DFT results

According to r2SCAN, the NaTlO2(001) surface in #141 (d_slab = 9.4 Å) has a mean NN distance of 2.263 Å, a slab thickness d between the centres of the outermost atoms of 7.187 Å and a minimum nearest-neighbour distance of 2.153 Å.
At the r2SCAN level, the (100) surface of ZrTa2C in Cmmm (7.2 Å film) shows a mean NN distance of 2.199 Å, a slab thickness d between the centres of the outermost atoms of 5.107 Å and a minimum nearest-neighbour distance of 2.124 Å.